Simulation summary

crystal & case & functional & remark & result \\
\hline
gaseous AsH(OiPr)2 & name: diisopropoxyarsine & CCSD(T)//ωB97X-D3(BJ) & not checked against measurements & vertical ionization energy 9.59 eV; adiabatic ionization energy 8.62 eV; adiabatic electron affinity 0.04 eV; anion vertical detachment energy 2.07 eV \\
gaseous SeH(NHtBu) & name: (tert-butylamido)hydridoselenium & CCSD(T)//ωB97X-D3(BJ) & not checked against measurements & vertical ionization energy 8.91 eV; adiabatic electron affinity (the anion is in loosely held pieces) 0.39 eV; anion vertical detachment energy (the anion is in loosely held pieces) 2.62 eV \\
gaseous LaCp2(SiH3) & name: bis(cyclopentadienyl)(silyl)lanthanum & PBE0-D3(BJ)//ωB97X-D3(BJ) & not checked against measurements & vertical ionization energy 7.20 eV; adiabatic ionization energy (the cation is rearranged) 6.64 eV; vertical electron affinity 0.64 eV; adiabatic electron affinity 0.79 eV; anion vertical detachment energy 0.77 eV \\
gaseous CrO2Et2 & name: diethyldioxochromium & PBE0-D3(BJ)//ωB97X-D3(BJ) & not checked against measurements; the double hybrid and the other functionals disagree & vertical ionization energy 9.94 eV \\
gaseous AlF3(py) & name: trifluoro(pyridine)aluminium & CCSD(T)//ωB97X-D3(BJ) & not checked against measurements & vertical ionization energy 11.16 eV; adiabatic ionization energy 10.72 eV; vertical electron affinity 0.62 eV; adiabatic electron affinity 1.13 eV; anion vertical detachment energy 1.41 eV \\
gaseous CoCp(C2H4) & name: (cyclopentadienyl)(ethylene)cobalt & CCSD(T)//ωB97X-D3(BJ) & not checked against measurements; spin-contaminated & vertical ionization energy 7.41 eV; adiabatic ionization energy 6.82 eV; vertical electron affinity 0.39 eV; adiabatic electron affinity 0.95 eV; anion vertical detachment energy 0.94 eV \\
gaseous SbCl3(PMe3) & name: trichloro(trimethylphosphine)antimony & B2GP-PLYP-D3(BJ)//ωB97X-D3(BJ) & not checked against measurements & vertical ionization energy 8.77 eV; adiabatic ionization energy (the cation is in loosely held pieces) 7.78 eV; adiabatic electron affinity 1.41 eV; anion vertical detachment energy 2.49 eV \\
gaseous Ni(vtms)(CO)3 & name: tricarbonyl(vinyltrimethylsilane)nickel & ωB97M-V//ωB97X-D3(BJ) & not checked against measurements; the double hybrid and the other functionals disagree & vertical ionization energy 7.52 eV; adiabatic ionization energy 6.99 eV; adiabatic electron affinity (the anion is rearranged) 0.10 eV; anion vertical detachment energy (the anion is rearranged) 1.15 eV \\
gaseous Mn(CF3)(CO)5 & name: pentacarbonyl(trifluoromethyl)manganese & ωB97M-V//ωB97X-D3(BJ) & not checked against measurements; the double hybrid and the other functionals disagree & vertical ionization energy 9.08 eV \\
gaseous SiCl3(hmds) & name: (bis(trimethylsilyl)amino)trichlorosilane & r2SCAN-D4//ωB97X-D3(BJ) & not checked against measurements & vertical ionization energy 8.74 eV; adiabatic ionization energy 8.39 eV; adiabatic electron affinity 0.58 eV; anion vertical detachment energy 2.71 eV \\
gaseous AsMe2(tBu) & name: (tert-butyl)dimethylarsine & PBE0-D3(BJ)//ωB97X-D3(BJ) & - & vertical ionization energy 8.12 eV; adiabatic ionization energy 7.51 eV \\
gaseous Cr(CO)5(PH3) & name: pentacarbonyl(phosphine)chromium & PBE0-D3(BJ)//ωB97X-D3(BJ) & not checked against measurements; the double hybrid and the other functionals disagree & vertical ionization energy 8.00 eV; adiabatic ionization energy 7.67 eV \\
gaseous InCl3(NHMe2) & name: trichloro(dimethylamine)indium & CCSD(T)//ωB97X-D3(BJ) & not checked against measurements & vertical ionization energy 11.05 eV; adiabatic ionization energy (the cation is in loosely held pieces) 9.35 eV; adiabatic electron affinity 1.32 eV; anion vertical detachment energy 2.62 eV \\
gaseous GaMe(OSiMe3) & name: methyl(trimethylsiloxo)gallium & CCSD(T)//ωB97X-D3(BJ) & not checked against measurements & vertical ionization energy 7.50 eV; adiabatic ionization energy 6.34 eV; vertical electron affinity 1.20 eV; adiabatic electron affinity 1.66 eV; anion vertical detachment energy 2.04 eV \\
gaseous ZrCl3(hmds) & name: (bis(trimethylsilyl)amido)trichlorozirconium & r2SCAN-D4//ωB97X-D3(BJ) & not checked against measurements & vertical ionization energy 8.82 eV; adiabatic ionization energy 8.41 eV; vertical electron affinity 0.51 eV; adiabatic electron affinity 1.27 eV; anion vertical detachment energy 1.82 eV \\
gaseous Mg(EtCp)F & name: (ethylcyclopentadienyl)fluoromagnesium & r2SCAN-D4//ωB97X-D3(BJ) & not checked against measurements & vertical ionization energy 8.60 eV; adiabatic ionization energy 8.23 eV; adiabatic electron affinity 0.31 eV; anion vertical detachment energy 1.03 eV \\
gaseous Cr(CO)4(SMe2) & name: tetracarbonyl(dimethyl sulfide)chromium & B2GP-PLYP-D3(BJ)//ωB97X-D3(BJ) & not checked against measurements; the double hybrid and the other functionals disagree & vertical ionization energy 8.19 eV \\
gaseous AlCl2(OtBu) & name: (tert-butoxo)dichloroaluminium & CCSD(T)//ωB97X-D3(BJ) & not checked against measurements & vertical ionization energy 10.72 eV; adiabatic ionization energy 9.82 eV; adiabatic electron affinity 0.91 eV; anion vertical detachment energy 2.32 eV \\
gaseous SnMe3(NHMe) & name: trimethyl(methylamido)tin & CCSD(T)//ωB97X-D3(BJ) & not checked against measurements & vertical ionization energy 8.21 eV; adiabatic ionization energy 7.55 eV \\
gaseous W(CO)5(SMe2) & name: pentacarbonyl(dimethyl sulfide)tungsten & ωB97M-V//ωB97X-D3(BJ) & not checked against measurements & vertical ionization energy 7.36 eV; vertical electron affinity 0.14 eV; adiabatic electron affinity (the anion is in loosely held pieces) 0.71 eV; anion vertical detachment energy (the anion is in loosely held pieces) 2.46 eV \\
gaseous Pt(C2H4)(CO)2 & name: dicarbonyl(ethylene)platinum & CCSD(T)//ωB97X-D3(BJ) & not checked against measurements & vertical ionization energy 9.21 eV; adiabatic ionization energy 8.41 eV; vertical electron affinity 0.18 eV; adiabatic electron affinity 0.37 eV; anion vertical detachment energy 0.37 eV \\
gaseous GeCl3(hfac) & name: trichloro(hexafluoroacetylacetonato)germane & ωB97M-V//ωB97X-D3(BJ) & not checked against measurements & vertical ionization energy 10.65 eV; adiabatic ionization energy 9.83 eV; vertical electron affinity 1.46 eV; adiabatic electron affinity 2.81 eV; anion vertical detachment energy 3.55 eV \\
gaseous NbCl5(PH3) & name: pentachloro(phosphine)niobium & CCSD(T)//ωB97X-D3(BJ) & not checked against measurements & vertical ionization energy 10.45 eV; vertical electron affinity 2.64 eV; adiabatic electron affinity 3.03 eV; anion vertical detachment energy 3.27 eV \\
gaseous VEt3(OH) & name: triethyl(hydroxo)vanadium & r2SCAN-D4//ωB97X-D3(BJ) & not checked against measurements & vertical ionization energy 6.78 eV; adiabatic ionization energy 6.47 eV; vertical electron affinity 0.56 eV; adiabatic electron affinity 1.06 eV; anion vertical detachment energy 1.44 eV \\